Simulation summary

LiCa3Ni8O16 (100) surface (space group P1, #1) / r2SCAN meta-GGA / surface energy γ: 1.01 J m-2